Computed values

- bromine–gold neutral-atom pair in isolation, lowest electronic state found, positive if the Au end is positive: scalar-relativistic r2SCAN electric dipole moment at an internuclear distance of 0.35 Å -3.62 D, electric dipole moment at an internuclear distance of 0.4 Å -3.89 D, electric dipole moment at an internuclear distance of 0.45 Å -1.47 D, electric dipole moment at an internuclear distance of 0.5 Å 2.32 D, electric dipole moment at an internuclear distance of 0.6 Å 3.32 D, electric dipole moment at an internuclear distance of 0.7 Å 1.67 D
- OH-terminated α-cristobalite SiO2(101), 4.9 single SiOH/nm², reaction O-Hf(C5H5)(NMe2)2* + O → O-Hf(C5H5)(NMe2)(NMeCH2)* + OH (hydrogen abstraction by a radical; following O-H* + HfCp(NMe2)3 → O-Hf(C5H5)(NMe2)2* + HNMe2; the grafted Hf is bonded to one O of the surface), 1.63 nm² cell: r2SCAN+rVV10 ZPE contribution to the overall reaction energy, with reactants and products both at infinite separation -0.15 eV
- single Ni adatom on free-standing pristine monolayer h-BN under 6% biaxial tensile strain, where it lands: r2SCAN+rVV10 (remark: this method missed its lab check) out-of-plane distance from the center plane of the sheet 1.72 Å
- the reaction HCHO* → HCO* + H* on Al-terminated Al3Ta(110): r2SCAN+rVV10//rev-vdW-DF2 (remark: not checked against measurements) reaction energy at infinite separation of the adsorbed species 0.94 eV
- amorphous In-Ga oxide (In:Ga = 1:1), Ga atom (with a share of the trapped electrons; neighbours O at 1.84, 1.94, 2.04 and 2.12 Å; nearest metal In at 2.76 Å; 1.73 Å from the defect) at an O vacancy (charge 0; the missing O was bonded to 3 In and 1 Ga; nearest metals Ga at 1.7 Å, In at 2.0 Å, In at 2.5 Å, In at 2.7 Å and In at 3.2 Å): HSE06 ΔSCF on r2SCAN geometries (remark: not checked against measurements; a learned potential made the glass; it may ionize in a larger cell) ΔBE(Ga 2p) relative to the Ga mean in the defect-free film -1.00 eV
- polar orthorhombic (Pca21) HfO2 with Ba on 6.25% of the cation sites and Mo on 6.25% of the cation sites, stress-free, one quasi-random Hf28Ba2Mo2O64 cell, single domain, axis 1 the long one and 3 along the polarization as counted from fluorite: r2SCAN+rVV10 clamped-ion piezoelectric stress constant e33 0.61 C/m², e33 (internal-strain contribution) -2.94 C/m², clamped-ion C33 437 GPa
- orthorhombic TiSi (titanium monosilicide) [Pnma], freestanding 0.76-nm-diameter nanowire oriented along the [100] direction, 20 atoms per repeat, as Ti10Si10, 300 K, current along the wire: r2SCAN (remark: not checked against measurements; magnetic here, unlike the bulk, perhaps spuriously; functionals differ widely on its moments) G_ball (ΔEF = -0.2 eV) 0.839 G₀, G_ball (ΔEF = -0.1 eV) 1.43 G₀, G_ball (ΔEF = +0.1 eV) 1.62 G₀, G_ball (ΔEF = +0.2 eV) 2.15 G₀
- a-In-Zn-O (cation ratio In:Zn = 1:3), O atom (of a hydroxyl; neighbours Zn at 2.00 Å (which has 4 O), Zn at 2.17 Å (4 O), In at 2.33 Å (4 O); H at 0.977 Å; 0.98 Å from the defect) at interstitial H (charge -1; as a hydroxyl; nearest metals Zn at 2.4 Å, Zn at 2.5 Å, Zn at 2.6 Å, Zn at 2.6 Å and Zn at 2.7 Å): HSE06 ΔSCF on r2SCAN geometries (remark: a learned potential made the glass; it may ionize in a larger cell; metals trap two of the electrons, and in HSE06 such forms are almost never as stable as charge +1; without the cell's charged background, about 0.2 eV higher per unit of positive charge) ΔBE(O 1s) relative to the O mean in the defect-free film 0.82 eV
- freestanding (001)-oriented ZrO2 thin film 6 cation layers thick, cut from the ferroelectric orthorhombic Pca2_1 phase, polar axis c, 1×2 cell, with 2 × (OH⁻ added on the positive face and H⁺ added on the negative face) per 53 Å² cell: r2SCAN+rVV10 (remark: not checked against measurements) average cation–OH bond length for 2-fold coordinated OH on the positive polar surface 2.21 Å, average Bader charge of OH coordinated to 2 cations on the positively polarized surface -0.69 e
- one K atom on free-standing pristine monolayer 1T-SnS2: RPBE on r2SCAN+rVV10 geometries (remark: the same calculation in r2SCAN+rVV10 missed its lab check; may not be converged) ETS (through-sheet penetration, free atom = 0) 1.87 eV
- amorphous In-Ga-Zn oxide (In:Ga:Zn = 1:3:6), Zn atom (neighbours O at 1.89, 1.93, 2.01 and 2.05 Å; nearest metal In at 3.08 Å; 4.38 Å from the defect) at an O vacancy (charge +1; the missing O was bonded to 1 Ga and 3 Zn; nearest metals Ga at 1.7 Å, Zn at 2.1 Å, Zn at 2.4 Å, Zn at 2.7 Å and Zn at 3.3 Å): HSE06 on r2SCAN geometries (remark: a learned potential made the glass; this form is never the stable one in HSE06) l = 0 component of the spin population in the atom's PAW augmentation sphere 0.005 electrons, atomic p spin population (PAW sphere) 0.004 electrons, spin-up minus spin-down d occupation in the atom's PAW sphere 0.001 electrons
- 4H-SiC [P63mc], Cu on Si's site, 4H polytype, charge +1, spin 1, on the hexagonal site of Si, about C1 symmetry, nucleus: Cu with 4 C at 2.00 to 2.02 Å, part of the defect, 2.01 Å from the atom with the most spin: r2SCAN on HSE06 geometries (remark: not checked against measurements) e²Qq/h for ⁶³Cu -34.2 MHz
- single W adatom on In-substituted Ru(0001) (In in 1/4 of the top layer): transition-state theory on r2SCAN+rVV10 with PBEsol's prefactor (remark: not checked against measurements; the slab's magnetism may be an artefact; the added element's arrangement is assumed; the prefactor is assumed, and may be tenfold off) adatom-surface atom exchange rate per path at 25 °C 2.4e-29 s⁻¹, adatom-surface atom exchange rate per path at 100 °C 4.4e-21 s⁻¹, adatom-surface atom exchange rate per path at 250 °C 1.2e-11 s⁻¹, adatom-surface atom exchange rate per path at 400 °C 1.9e-06 s⁻¹
- GaN (gallium mononitride), Au on the Ga site: r2SCAN with HSE06 band edges zero-phonon line for hole capture in charge state -1 1.70 eV, Franck–Condon shift for hole capture at charge -1 0.39 eV, mean phonon energy ħω for hole capture at q = -1 53 meV, Huang–Rhys factor (lower bound) for hole capture in the -1 charge state 7.4, classical energy barrier for hole capture by multiphonon emission at charge -1 1.10 eV, FWHM at 300 K of the luminescence from hole capture by a centre of charge -1 0.38 eV
- a-In-Zn-O (In:Zn = 2:1) containing an H_i defect, 168-atom sample no. 6: DD-PBE0 (remark: a learned potential made the glass; the activation energy is too high, to judge by measurements) migration energy for long-range transport measured from the global-minimum site, charge state +1 1.11 eV
- tetragonal Hf0.5Zr0.5O2 (P42/nmc) whose cation sites are 6.25% Al and 3.12% Si and whose O sites are 1.56% vacant for charge compensation, stress-free, one quasi-random Zr15Hf14Al2SiO63 cell: r2SCAN+rVV10 (remark: the tetragonal cell is distorted, and is tetragonal only on average) Bader charge of Al (average) 2.59 e, Bader charge of Hf (average) 2.73 e, Bader charge of Zr (average) 2.69 e, Bader charge of Si (average) 3.31 e, Bader charge of O (average) -1.38 e
- the reaction Ir(MeCp)(cod)(g) + 37/2 H2(g) → Ir(s) + 14 CH4(g), cod: 1,5-cyclooctadiene: CCSD(T) with measured sublimation enthalpies 298 K reaction enthalpy -12.64 eV
- CH3C(CH)CH2 on Mo(321): RPBE//rev-vdW-DF2 (remark: the same calculation in rev-vdW-DF2 missed its lab check) ΔEf [CH4(g)/H2(g) reference] 3.28 eV
- InGaZnO4 in a low-density amorphous state at 5.24 g/cm³, Ga atom (bonded to 4 O at 1.81 to 1.85 Å), defect-free, quenched sample 1: r2SCAN (remark: such values missed their lab check; a learned potential made the glass) C_Q(⁷¹Ga) 13.3 MHz, ηQ 0.39
- hydrogen-occupied oxygen vacancy (one H) in amorphous Ga2O3, mean over sites: HSE06 (relaxed in HSE06) (remark: a learned potential made the glass; not checked against measurements; leaves out levels buried in the valence band, so may be too shallow) occupied Kohn-Sham defect level with respect to the conduction band edge, charge -1 -2.01 eV
- reaction NbF5(g) + SiH2Cl2(g) → Nb(SiHCl2)F4(g) + HF(g): transition-state theory with Eckart tunneling on ωB97M-V//ωB97X-D3(BJ) (remark: not checked against measurements) decadic logarithm of the reaction rate constant in cm³ per molecule per second at 100 °C in the high-pressure limit -38.7, decadic logarithm of the reaction rate constant in cm³ per molecule per second at 200 °C in the high-pressure limit -33.6, decadic logarithm of the reaction rate constant in cm³ per molecule per second at 300 °C in the high-pressure limit -30.2, decadic logarithm of the reaction rate constant in cm³ per molecule per second at 400 °C in the high-pressure limit -27.8
- amorphous Si3N4 film surface with NH2 and NH site densities of 4.3 and 4.3 nm⁻², respectively, reaction [C5HF6O2]* + RuO4 → [C5HF6O2]O2RuO2* at a full inhibitor layer of hexafluoroacetylacetone (enol) (bound by Hhfac + NH2* → C5HO2F6* + NH3; 1.7 per nm²), 1.16 nm² cell, gas at 10 Pa: transition-state theory on rev-vdW-DF2//r2SCAN+rVV10 (remark: not checked against measurements; its edge-sharing tetrahedra may be unusually reactive; its electronic state is in doubt; one patch of a glass that a learned potential made; the slab has a lower form; with estimated vibrations) log kb (base 10, backward reaction, s⁻¹) at 250 °C 4.0
- amorphous phase of In-Ga-Zn-O with 3:1:1 cation stoichiometry, 14 O atoms (those within 4 Å of the defect) at an O vacancy holding one H (charge +1; as H on metal; the missing O was bonded to 2 In and 2 Zn; nearest metals Zn at 2.0 Å, In at 2.1 Å, In at 2.4 Å, Zn at 2.6 Å and Zn at 3.1 Å): r2SCAN (remark: not checked against measurements; a learned potential made the glass; without the cell's charged background, about 0.2 eV higher per unit of positive charge) mean O 1s binding energy shift in the initial-state approximation, relative to the same atoms without the defect 0.13 eV
- CuAl2 [I4/mcm], interstitial I, most stable site, I taken from I2 gas: RPBE on rescaled r2SCAN geometries (remark: not checked against measurements; the small cell strains the interstitial, raising its energy) E_sol (no ZPE) 3.99 eV, dissolution energy with r2SCAN zero-point correction 4.00 eV